Computed values

formula; space group; system; theory; remark; formation energy E_f [eV]
antiperovskite Sc3InN; Pm-3m; neutral In vacancy, In-rich; r2SCAN; -; 4.54
Sn₅Se₇; C2/m, #12; neutral Sn monovacancy (VSn), Wyckoff position 4i (0.33, 0, 0.18), Sn-rich limit; r2SCAN+rVV10; -; 1.09
BaNiF4; Cmc21; neutral Ba vacancy, Ba-rich; r2SCAN+U; -; 12.39
Ag₂Cu(NO₃)₄; P-1, #2; neutral N monovacancy (VN), Wyckoff position 2i (0.09, 0.34, 0.78), N-rich limit; r2SCAN; -; 2.28
Fe₃SnGe₂; P6/mmm, #191; neutral Fe monovacancy (VFe), Fe-rich chemical potentials; r2SCAN; -; 0.67
MnFe₃Co₄; Im-3m, #229; neutral Fe monovacancy (VFe), Fe-rich chemical potentials; r2SCAN; ends as Co on Fe's site beside a vacancy of Co; 2.67
LaYPd₂Ga₂; P-3m1, #164; neutral La monovacancy (VLa), La-rich chemical potentials; r2SCAN; -; 3.07
WC-type niobium(III) nitride; -; neutral Nb monovacancy (VNb), Nb-rich chemical potentials; r2SCAN; -; 3.74
BaMnSb₂; I4/mmm, #139; neutral Sb monovacancy (VSb), Wyckoff 4c, x = 0, y = 0.5, z = 0, antimony-rich; r2SCAN+rVV10; Another defect let the crystal relax to a form that is 7 meV per atom lower, so the crystal may be unstable, though in a metal so small a gain may come from the sampling of k-points; 0.97
TaNi₂Te₂; Pnma, #62; neutral Te monovacancy (VTe), Wyckoff 4c, x = 0.09, y = 0.25, z = 0.89, tellurium-rich; r2SCAN+rVV10; -; 2.21
Zr₃ZnN; Cmcm, #63; neutral Zn monovacancy (VZn), Zn-rich chemical potentials; r2SCAN; -; 2.06
HgCd3Se4; P-43m; neutral Se vacancy, Se-rich; r2SCAN+rVV10; -; 2.29
BaTi2O5; Pnma; neutral Ba vacancy, Ba-rich; r2SCAN; -; 10.37
CuVO3; Im-3; neutral Cu vacancy, site 2a at 0 0 0, Cu-rich; r2SCAN; Another defect let the crystal relax to a form that is 4 meV per atom lower, so the crystal may be unstable, though in a metal so small a gain may come from the sampling of k-points; -0.69
shandite-type Ni₃Sn₂S₂; -; neutral Ni monovacancy (VNi), Ni-rich chemical potentials; r2SCAN; -; 0.45
calcium triphosphide; P-1, #2; neutral P monovacancy (VP), Wyckoff position 2i (0.37, 0.68, 0.89), P-rich limit; r2SCAN; -; 1.54